Computed values

When monoclinic Li6H5F (space group No. 12) is calculated with r2SCAN meta-GGA, the electric field gradient (EFG) Vzz at fluorine nuclei is 0.042 ×10²¹ V/m² and the F quadrupolar asymmetry parameter ηQ is 0.59.

When EuAg2Si2 (space group I4/mmm) is calculated with r2SCAN meta-GGA, the electric field gradient (EFG) Vzz at europium nuclei is 4.98 ×10²¹ V/m², the Eu quadrupolar asymmetry parameter ηQ is 0.10, the unsigned quadrupole coupling constant (QCC) of Eu is 109 MHz, the highest nuclear quadrupole resonance frequency of europium is 32.6 MHz, the electric field gradient (EFG) Vzz at silver nuclei is -2.41 ×10²¹ V/m² and the Ag quadrupolar asymmetry parameter ηQ is 0.01.

We ran r2SCAN+rVV10 on monoclinic cesium aluminum thorium sulfide (CsAlThS4) (space group No. 11) and found that its electric field gradient (EFG) Vzz at cesium nuclei is 5.95 ×10²¹ V/m², its Cs quadrupolar asymmetry parameter ηQ is 0.40, its unsigned quadrupole coupling constant (QCC) of Cs is 0.493 MHz, its highest nuclear quadrupole resonance frequency of cesium is 0.104 MHz, its electric field gradient (EFG) Vzz at aluminum nuclei is -1.34 ×10²¹ V/m² and its Al quadrupolar asymmetry parameter ηQ is 0.48.

We ran r2SCAN+rVV10 on monoclinic C3H9AlCl3P (space group No. 11) and found that its electric field gradient (EFG) Vzz at aluminum nuclei is -0.37 ×10²¹ V/m², its Al quadrupolar asymmetry parameter ηQ is 0.11, its unsigned quadrupole coupling constant (QCC) of Al is 1.33 MHz, its highest nuclear quadrupole resonance frequency of aluminum is 0.397 MHz, its electric field gradient (EFG) Vzz at phosphorus nuclei is -5.90 ×10²¹ V/m² and its P quadrupolar asymmetry parameter ηQ is 0.03.

When monoclinic Sc4Sb2TeSe (space group No. 10) is calculated with r2SCAN meta-GGA, the electric field gradient (EFG) Vzz at tellurium nuclei is -2.25 ×10²¹ V/m², the Te quadrupolar asymmetry parameter ηQ is 0.95, the electric field gradient (EFG) Vzz at selenium nuclei is 1.36 ×10²¹ V/m² and the Se quadrupolar asymmetry parameter ηQ is 0.89.

We ran r2SCAN+rVV10 on hexagonal Ba2Li2SbP (space group No. 187) and found that its electric field gradient (EFG) Vzz at barium nuclei is -2.44 ×10²¹ V/m², its Ba quadrupolar asymmetry parameter ηQ is 0.00, its unsigned quadrupole coupling constant (QCC) of Ba is 13.9 MHz, its highest nuclear quadrupole resonance frequency of barium is 6.96 MHz, its electric field gradient (EFG) Vzz at antimony nuclei is 5.33 ×10²¹ V/m² and its Sb quadrupolar asymmetry parameter ηQ is 0.00.

We ran r2SCAN meta-GGA on hexagonal intermetallic YCo4Ga (space group No. 191) and found that its electric field gradient (EFG) Vzz at gallium nuclei is 6.84 ×10²¹ V/m², its Ga quadrupolar asymmetry parameter ηQ is 0.42, its unsigned quadrupole coupling constant (QCC) of Ga is 28.3 MHz and its highest nuclear quadrupole resonance frequency of gallium is 14.5 MHz.

We ran r2SCAN meta-GGA on trigonal calcium scandium ruthenium oxide (CaScRuO6) (space group No. 163) and found that its electric field gradient (EFG) Vzz at oxygen nuclei is -3.86 ×10²¹ V/m², its O quadrupolar asymmetry parameter ηQ is 0.76, its unsigned quadrupole coupling constant (QCC) of O is 2.39 MHz and its highest nuclear quadrupole resonance frequency of oxygen is 0.658 MHz.

When hexagonal InY4C2S (space group No. 187) is calculated with r2SCAN meta-GGA, the electric field gradient (EFG) Vzz at sulfur nuclei is 1.92 ×10²¹ V/m², the S quadrupolar asymmetry parameter ηQ is 0.00, the unsigned quadrupole coupling constant (QCC) of S is 3.22 MHz and the highest nuclear quadrupole resonance frequency of sulfur is 1.61 MHz.

When triclinic K2UO2(C2O4)(SO4)·3H2O (space group No. 2) is calculated with r2SCAN+U, the electric field gradient (EFG) Vzz at uranium nuclei is 108 ×10²¹ V/m², the U quadrupolar asymmetry parameter ηQ is 0.16, the electric field gradient (EFG) Vzz at sulfur nuclei is 4.47 ×10²¹ V/m², the S quadrupolar asymmetry parameter ηQ is 0.11, the unsigned quadrupole coupling constant (QCC) of S is 7.50 MHz and the highest nuclear quadrupole resonance frequency of sulfur is 3.76 MHz.

We ran r2SCAN meta-GGA on orthorhombic intermetallic Mg6Pt5Ga (space group No. 71) and found that its electric field gradient (EFG) Vzz at gallium nuclei is 6.34 ×10²¹ V/m², its Ga quadrupolar asymmetry parameter ηQ is 0.92, its unsigned quadrupole coupling constant (QCC) of Ga is 26.2 MHz and its highest nuclear quadrupole resonance frequency of gallium is 14.8 MHz.

We ran r2SCAN meta-GGA on Ni12SnB5 (space group Immm) and found that its electric field gradient (EFG) Vzz at tin nuclei is -7.00 ×10²¹ V/m² and its Sn quadrupolar asymmetry parameter ηQ is 0.96.

We ran r2SCAN meta-GGA on orthorhombic intermetallic ScZnAl (space group No. 71) and found that its electric field gradient (EFG) Vzz at scandium nuclei is -3.09 ×10²¹ V/m², its Sc quadrupolar asymmetry parameter ηQ is 0.07, its unsigned quadrupole coupling constant (QCC) of Sc is 16.4 MHz, its highest nuclear quadrupole resonance frequency of scandium is 3.52 MHz, its electric field gradient (EFG) Vzz at zinc nuclei is 4.67 ×10²¹ V/m² and its Zn quadrupolar asymmetry parameter ηQ is 0.00.

When tetragonal intermetallic Ni12ZnSn3 (space group No. 123) is calculated with r2SCAN meta-GGA, the electric field gradient (EFG) Vzz at zinc nuclei is 0.93 ×10²¹ V/m², the Zn quadrupolar asymmetry parameter ηQ is 0.00, the unsigned quadrupole coupling constant (QCC) of Zn is 2.74 MHz and the highest nuclear quadrupole resonance frequency of zinc is 0.823 MHz.

When Cu2CdB2O6 (space group P21/c) is calculated with r2SCAN+U, the electric field gradient (EFG) Vzz at cadmium nuclei is 7.38 ×10²¹ V/m² and the Cd quadrupolar asymmetry parameter ηQ is 0.62.

When monoclinic barium rhodium silicide (Ba2Rh2Si) (space group No. 15) is calculated with r2SCAN meta-GGA, the electric field gradient (EFG) Vzz at silicon nuclei is 3.21 ×10²¹ V/m² and the Si quadrupolar asymmetry parameter ηQ is 0.43.

When CoPd5As (space group P4/mmm) is calculated with r2SCAN meta-GGA, the electric field gradient (EFG) Vzz at cobalt nuclei is -2.12 ×10²¹ V/m², the Co quadrupolar asymmetry parameter ηQ is 0.00, the unsigned quadrupole coupling constant (QCC) of Co is 21.5 MHz, the highest nuclear quadrupole resonance frequency of cobalt is 4.61 MHz, the electric field gradient (EFG) Vzz at arsenic nuclei is 0.72 ×10²¹ V/m² and the As quadrupolar asymmetry parameter ηQ is 0.00.

When tetragonal strontium iridium gold nitride (Sr2IrAuN) (space group No. 123) is calculated with r2SCAN meta-GGA, the electric field gradient (EFG) Vzz at strontium nuclei is -9.12 ×10²¹ V/m², the Sr quadrupolar asymmetry parameter ηQ is 0.21, the unsigned quadrupole coupling constant (QCC) of Sr is 67.3 MHz, the highest nuclear quadrupole resonance frequency of strontium is 11.2 MHz, the electric field gradient (EFG) Vzz at nitrogen nuclei is -4.18 ×10²¹ V/m² and the N quadrupolar asymmetry parameter ηQ is 0.00.

When tetragonal zirconium platinum indium antimonide (Zr2Pt2InSb) (space group No. 122) is calculated with r2SCAN meta-GGA, the electric field gradient (EFG) Vzz at zirconium nuclei is -2.76 ×10²¹ V/m², the Zr quadrupolar asymmetry parameter ηQ is 0.91, the unsigned quadrupole coupling constant (QCC) of Zr is 11.8 MHz, the highest nuclear quadrupole resonance frequency of zirconium is 3.15 MHz, the electric field gradient (EFG) Vzz at indium nuclei is -0.60 ×10²¹ V/m² and the In quadrupolar asymmetry parameter ηQ is 0.00.

We ran r2SCAN meta-GGA on Y2InSn (space group P21/m) and found that its electric field gradient (EFG) Vzz at indium nuclei is -11.9 ×10²¹ V/m², its In quadrupolar asymmetry parameter ηQ is 0.54, its unsigned quadrupole coupling constant (QCC) of In is 222 MHz, its highest nuclear quadrupole resonance frequency of indium is 36.1 MHz, its electric field gradient (EFG) Vzz at tin nuclei is -8.06 ×10²¹ V/m² and its Sn quadrupolar asymmetry parameter ηQ is 0.17.

When AlCr4B6 MAB phase is calculated with r2SCAN meta-GGA, the electric field gradient (EFG) Vzz at aluminum nuclei is -1.10 ×10²¹ V/m², the Al quadrupolar asymmetry parameter ηQ is 0.23, the unsigned quadrupole coupling constant (QCC) of Al is 3.88 MHz and the highest nuclear quadrupole resonance frequency of aluminum is 1.15 MHz.

We ran r2SCAN meta-GGA on rhombohedral AgPS2 (space group No. 148) and found that its electric field gradient (EFG) Vzz at silver nuclei is -3.09 ×10²¹ V/m², its Ag quadrupolar asymmetry parameter ηQ is 0.50, its electric field gradient (EFG) Vzz at phosphorus nuclei is -10.4 ×10²¹ V/m² and its P quadrupolar asymmetry parameter ηQ is 0.21.

We ran r2SCAN meta-GGA on EuYPb6 (space group P4/mmm) and found that its electric field gradient (EFG) Vzz at europium nuclei is 2.37 ×10²¹ V/m², its Eu quadrupolar asymmetry parameter ηQ is 0.01, its unsigned quadrupole coupling constant (QCC) of Eu is 51.8 MHz, its highest nuclear quadrupole resonance frequency of europium is 15.5 MHz, its electric field gradient (EFG) Vzz at yttrium nuclei is -1.05 ×10²¹ V/m² and its Y quadrupolar asymmetry parameter ηQ is 0.07.

We ran r2SCAN meta-GGA on tetragonal intermetallic Ba2Sr2Pd (space group No. 123) and found that its electric field gradient (EFG) Vzz at barium nuclei is -8.03 ×10²¹ V/m², its Ba quadrupolar asymmetry parameter ηQ is 0.15, its unsigned quadrupole coupling constant (QCC) of Ba is 45.8 MHz, its highest nuclear quadrupole resonance frequency of barium is 23.0 MHz, its electric field gradient (EFG) Vzz at palladium nuclei is -2.39 ×10²¹ V/m² and its Pd quadrupolar asymmetry parameter ηQ is 0.00.

We ran r2SCAN meta-GGA on monoclinic scandium palladium silicide (Sc2PdSi3) (space group No. 8) and found that its electric field gradient (EFG) Vzz at palladium nuclei is 4.35 ×10²¹ V/m², its Pd quadrupolar asymmetry parameter ηQ is 0.42, its unsigned quadrupole coupling constant (QCC) of Pd is 69.4 MHz and its highest nuclear quadrupole resonance frequency of palladium is 20.2 MHz.

When monoclinic strontium scandium tantalum sulfide (Sr2ScTaS6) (space group No. 14) is calculated with r2SCAN meta-GGA, the electric field gradient (EFG) Vzz at strontium nuclei is -2.84 ×10²¹ V/m², the Sr quadrupolar asymmetry parameter ηQ is 0.28, the unsigned quadrupole coupling constant (QCC) of Sr is 20.9 MHz, the highest nuclear quadrupole resonance frequency of strontium is 3.47 MHz, the electric field gradient (EFG) Vzz at scandium nuclei is 0.77 ×10²¹ V/m² and the Sc quadrupolar asymmetry parameter ηQ is 0.41.

We ran r2SCAN+rVV10 on tetragonal silver copper chloride (Ag3CuCl4) (space group No. 121) and found that its electric field gradient (EFG) Vzz at copper nuclei is 7.38 ×10²¹ V/m², its Cu quadrupolar asymmetry parameter ηQ is 0.00, its unsigned quadrupole coupling constant (QCC) of Cu is 39.2 MHz, its highest nuclear quadrupole resonance frequency of copper is 19.6 MHz, its electric field gradient (EFG) Vzz at chlorine nuclei is -7.30 ×10²¹ V/m² and its Cl quadrupolar asymmetry parameter ηQ is 0.36.

When tetragonal intermetallic Ti3CoPd2 (space group No. 123) is calculated with r2SCAN meta-GGA, the electric field gradient (EFG) Vzz at cobalt nuclei is 0.42 ×10²¹ V/m², the Co quadrupolar asymmetry parameter ηQ is 0.00, the unsigned quadrupole coupling constant (QCC) of Co is 4.27 MHz, the highest nuclear quadrupole resonance frequency of cobalt is 0.916 MHz, the electric field gradient (EFG) Vzz at palladium nuclei is -2.89 ×10²¹ V/m² and the Pd quadrupolar asymmetry parameter ηQ is 0.00.

We ran r2SCAN+rVV10 on monoclinic rubidium yttrium scandium telluride (Rb3YSc2Te6) (space group No. 12) and found that its electric field gradient (EFG) Vzz at yttrium nuclei is 0.51 ×10²¹ V/m², its Y quadrupolar asymmetry parameter ηQ is 0.43, its electric field gradient (EFG) Vzz at scandium nuclei is -0.122 ×10²¹ V/m², its Sc quadrupolar asymmetry parameter ηQ is 0.60, its unsigned quadrupole coupling constant (QCC) of Sc is 0.648 MHz and its highest nuclear quadrupole resonance frequency of scandium is 0.134 MHz.

When GaH2Br5 (space group P1) is calculated with r2SCAN+rVV10, the electric field gradient (EFG) Vzz at gallium nuclei is 7.47 ×10²¹ V/m², the Ga quadrupolar asymmetry parameter ηQ is 0.74, the unsigned quadrupole coupling constant (QCC) of Ga is 30.9 MHz and the highest nuclear quadrupole resonance frequency of gallium is 16.8 MHz.

We ran r2SCAN meta-GGA on orthorhombic Ni12GeB5 (space group No. 71) and found that its electric field gradient (EFG) Vzz at germanium nuclei is -4.73 ×10²¹ V/m², its Ge quadrupolar asymmetry parameter ηQ is 0.77, its unsigned quadrupole coupling constant (QCC) of Ge is 22.4 MHz and its highest nuclear quadrupole resonance frequency of germanium is 3.55 MHz.

We ran r2SCAN meta-GGA on tetragonal intermetallic Ca2Mg5Zn2Al (space group No. 127) and found that its electric field gradient (EFG) Vzz at calcium nuclei is 1.24 ×10²¹ V/m², its Ca quadrupolar asymmetry parameter ηQ is 0.81, its unsigned quadrupole coupling constant (QCC) of Ca is 1.22 MHz, its highest nuclear quadrupole resonance frequency of calcium is 0.243 MHz, its electric field gradient (EFG) Vzz at zinc nuclei is -3.42 ×10²¹ V/m² and its Zn quadrupolar asymmetry parameter ηQ is 0.59.